Sc₂CoAgSn₂ (Pmc2₁), (010) surface plane by r2SCAN+rVV10 → work function φ 3.70 eV